First-principles data

formula	case	method	remark	energy barrier from the adsorbed state [eV]	energy of the TS referenced to the separated reactants [eV]	highest overall barrier between any state and a later state on the energy profile [eV]
amorphous SiO2 with 1.4 free OH per nm²	ligand transfer O* + TaF5 → O-TaF4* + F*, which hands F to a top Si atom (originally bonded to 4 O), simulation cell with a 1.45 nm² cross-section parallel to the surface	HSE06-D3(BJ)//r2SCAN+rVV10	not checked against measurements; a higher saddle may lie on the way; a lower path may exist; one patch of a glass that a learned potential made; the barrier may be largely the molecule's release from another site; the site is in a strained three-membered ring; the surface is metastable, as it has a lower form	1.14	-0.17	1.14